Computed values

At the TPSS level, a neutral Bi-on-Te antisite in a sheet of Bi2Te2Se (35-atom cell) (remark: doubtful) shows an electron work function of 5.41 eV.